Within hybrid DFT (HSE06), a nearest-neighbor O(i)–O(i) pair in InGaZnO4 (IGZO) in P2/m (ordered cation arrangement, net magnetization 0 μB (q = 0), 1 μB (q = -1), local-minimum rather than ground-state structure for q = 0) (remark: a lower electronic state was found; it has rearranged away from the named sites; one charge is never the lowest (negative U); the pair isn't bound at some charges; one vibration describes it poorly; from an extrapolated curve; such values missed their lab check) is found to have a Huang–Rhys factor S for relaxation in charge state -1 from the geometry of charge state 0 of 120.
A nearest-neighbor O(i)–N(i) pair in Si (silicon) (total spin moment of 0 μB in the +1 charge state and 1 μB in the 0 charge state) was studied in hybrid DFT (HSE06) (remark: one charge is never the lowest (negative U); one vibration describes it poorly; from an extrapolated curve; such values missed their lab check), where its Huang–Rhys factor S for relaxation in charge state 0 from the geometry of charge state +1 equals 14.
Within HISS, an Ir(Zn) center in ZnO (zinc oxide) (total spin moment of 2 μB in the +1 charge state and 3 μB in the 0 charge state) (remark: a lower electronic state was found; one vibration describes it poorly; from an extrapolated curve; such values missed their lab check) is found to have a Huang–Rhys factor S for relaxation in charge state 0 from the geometry of charge state +1 of 62.
A Tc(Zr) center in monoclinic zirconia in P2_1/c (net spin moment: 2 μB for charge -3, 1 μB for charge -4, metastable defect configuration for charge -3) was studied in HISS (remark: one charge is never the lowest (negative U); one vibration describes it poorly; such values missed their lab check), where its Huang–Rhys factor S for relaxation in charge state -3 from the geometry of charge state -4 equals 51, its effective phonon energy at charge -3, -3/-4 configuration coordinate equals 27 meV, its Huang–Rhys factor S for relaxation in charge state -4 from the geometry of charge state -3 equals 24 and its effective phonon energy at charge -4, -3/-4 configuration coordinate equals 30 meV.
Within hybrid DFT (HSE06), a N(S) center in sphalerite (zinc sulfide) (total spin moment of 1 μB in the 0 charge state and 0 μB in the -1 charge state) (remark: one vibration describes it poorly; from an extrapolated curve; such values missed their lab check) is found to have a Huang–Rhys factor S for relaxation in charge state 0 from the geometry of charge state -1 of 38.
Within HISS, a nearest-neighbor V(As)–Se(As) pair in GaAs (gallium arsenide) (total spin moment of 0 μB in the +2 charge state and 1 μB in the +1 charge state) (remark: one charge is never the lowest (negative U); the pair isn't bound at some charges; one vibration describes it poorly; such values missed their lab check) is found to have a Huang–Rhys factor S for relaxation in charge state +2 from the geometry of charge state +1 of 55, an effective phonon energy at charge +2, +2/+1 configuration coordinate of 10 meV, a Huang–Rhys factor S for relaxation in charge state +1 from the geometry of charge state +2 of 39, an effective phonon energy at charge +1, +2/+1 configuration coordinate of 15 meV, a spectral width of the emission at T = 0 K (e⁻ capture, initial q = +2) of 0.09 eV and a luminescence band width at 0 K for capture of a hole by the defect with charge +1 of 0.14 eV.
Within HISS, C on Si's site next to interstitial F in α-quartz SiO2 in P3221 (net spin 1 μB at charge -2 and 0 μB at charge -3) (remark: it has rearranged away from the named sites; a lower electronic state was found; the pair isn't bound at some charges; an unsure charge correction; one vibration describes it poorly; such values missed their lab check) is found to have a Huang–Rhys factor S for relaxation in charge state -2 from the geometry of charge state -3 of 91, an effective phonon energy at charge -2, -2/-3 configuration coordinate of 40 meV, a Huang–Rhys factor S for relaxation in charge state -3 from the geometry of charge state -2 of 76 and an effective phonon energy at charge -3, -2/-3 configuration coordinate of 43 meV.
A C(Al) center in AlN (aluminum nitride) (net spin moment: 0 μB for charge -1, 1 μB for charge -2, metastable defect configuration for charge -1) was studied in HISS (remark: it has rearranged away from the named sites; one charge is never the lowest (negative U); one vibration describes it poorly; from an extrapolated curve; such values missed their lab check), where its Huang–Rhys factor S for relaxation in charge state -2 from the geometry of charge state -1 equals 69.